[DFT (r2SCAN)] hexagonal Au₆AgSn in P6̄m2, neutral silver-on-gold antisite defect (site 2 of 2), 24-atom cell: avg. 1NN radial relaxation around the defect (+ outward, − inward) = -0.006 Å, largest host-atom relaxation distance = 0.028 Å
[DFT (PBEsol)] monoclinic BaN₃Cl in P2₁/m, neutral nitrogen vacancy (2-fold site), 30-atom cell: net spin magnetisation per cell = 1 μB
[DFT (LDA)] rhombohedral KLi₆IrO₆ in R3̄m, neutral oxygen interstitial, 28-atom cell, from the pure elements (remark: doubtful: it includes the strain energy of another functional's geometry): defect formation energy = 0.2 eV
[hybrid DFT (HSE06)] (010) monoclinic Ca₅As₄P₄ surface in C2/m, 12.1 Å film: E_vac − E_VBM = 4.1 eV
[DFT (LDA)] tetragonal Ga₅AlSn in P4/mmm, substitutional cadmium impurity at the tin site, 1 in 4: average DOS within approximately ±0.4 eV of the Fermi level = 0.387 states/eV per atom
[hybrid DFT (HSE06)] Zr5FePt2 in Pbam, (010) surface, 10.3 Å film (remark: doubtful: it includes the strain energy of another functional's geometry): surface energy σ = 1.8 J/m²
[DSH] cubic ZnTe in F4̄3m, substitutional nickel impurity at the zinc site, 1 in 27 (remark: doubtful): calculated largest spacing between adjacent energy levels near the Fermi level = 2.343 eV, calculated electronic gap between occupied and empty levels = 2.343 eV [measured: undoped ZnTe (cubic, F-43m): band gap = 2.25 eV (300 K)]
[r2SCAN+D3(BJ)] monoclinic TaW₃S₅Se₃ in Cm, neutral sulfur vacancy (site 5 of 5), 24-atom cell, from the pure elements: defect formation energy = 3.8 eV
[DFT (PBEsol)] ZnIn2SeS3 in Cm: bulk modulus K = 42 GPa
[DFT (LDA)] trigonal CsKCd₂Sb₂ in P3̄m1, neutral antimony-on-cadmium antisite defect, 24-atom cell, from the pure elements (remark: doubtful: it includes the strain energy of another functional's geometry): defect formation energy = 0.7 eV
[optPBE-vdW] tetragonal Pd₂AuSn in P4/mmm, neutral palladium vacancy (next to 4 Au, 4 Pd and 4 Sn), 32-atom cell: average DOS within approximately ±0.4 eV of the Fermi level = 0.502 states/eV per atom
[hybrid DFT (HSE06)] (010) monoclinic Ga₅P₃As₂ surface in Cm, 7.8 Å film: calculated minimum direct energy gap = 2.098 eV [measured: GaP0.6As0.4 (alloy, F-43m): smallest direct gap = 2.16 eV (polycrystal, 1e+17 carriers per cm³, 300 K, electroreflectance)]